First-principles data

| compound | space group | system | theory | result |
|---|---|---|---|---|
| 4H-silicon carbide | P6<sub>3</sub>mc | P<sub>C</sub>-V<sub>C</sub>, 4H polytype, charge +2, spin 1/2, on the quasi-cubic site of C and the quasi-cubic site of C, about C1 symmetry, nucleus: Si with 2 C at 1.87 Å, 1 P at 2.21 Å and 1 Si at 2.63 Å, 3.23 Å from the atom with the most spin | HSE06 hybrid DFT | net unpaired spin inside the atomic Voronoi polyhedron 0.127 electrons; spin-up minus spin-down s occupation in the atom's PAW sphere 0.018 electrons; PAW-sphere p spin population of the atom 0.036 electrons; d-orbital spin population in the atom's PAW sphere 0.013 electrons |
| β-silicon nitride | - | Ti<sub>Si</sub>-V<sub>N</sub>, charge 0, spin 1/2, on the N site with 3 Si at a mean 1.73 Å, about Cs symmetry, nucleus: Si with 3 N at 1.73 to 1.77 Å, 2.66 Å from the atom with the most spin | DD-PBE0 on HSE06 geometries | net unpaired spin inside the atomic Voronoi polyhedron 0.090 electrons |
| silicon | - | Al<sub>Si</sub>-N<sub>Si</sub>, charge -1, spin 1/2, about Cs symmetry, nucleus: Si with 4 Si at 2.36 Å, 5.87 Å from the atom with the most spin | PBEsol on HSE06 geometries | net unpaired spin inside the atomic Voronoi polyhedron 0.017 electrons |
| alpha-quartz silica | - | Nb<sub>Si</sub> defect, charge -1, spin 1, about C2 symmetry, nucleus: Si with 4 O at 1.58 to 1.63 Å, 3.2 Å from the atom with the most spin, mean of 2 alike | HSE06 hybrid DFT | net unpaired spin inside the atomic Voronoi polyhedron 0.007 electrons; spin-up minus spin-down s occupation in the atom's PAW sphere 0.002 electrons; PAW-sphere p spin population of the atom 0.003 electrons; d-orbital spin population in the atom's PAW sphere 0.002 electrons |
| m-hafnium oxide | - | In<sub>Hf</sub>-V<sub>O</sub>, charge -2, spin 1/2, on the O site with 3 Hf at a mean 2.08 Å, about C1 symmetry, nucleus: Hf with 7 O at 2.08 to 2.23 Å, 3.33 Å from the atom with the most spin | HSE06 hybrid DFT | net unpaired spin inside the atomic Voronoi polyhedron 0.094 electrons; PAW-sphere p spin population of the atom 0.001 electrons; d-orbital spin population in the atom's PAW sphere 0.075 electrons |